HSE06 run on baddeleyite-type hafnium dioxide, Hf-site Sr (Sr_Hf), charge -1, spin 1/2, about C1 symmetry, nucleus: Hf with 7 O at 2.02 to 2.43 Å, 2.02 Å from the atom with the most spin (remark: this charge is never the stable one) finished: integrated spin magnetization in the atom's Voronoi volume = -0.016 electrons, Ns↑ − Ns↓ in the atom's PAW sphere = -0.001 electrons, PAW-sphere p spin population of the atom = -0.001 electrons, atomic d spin population ρd (PAW sphere) = -0.015 electrons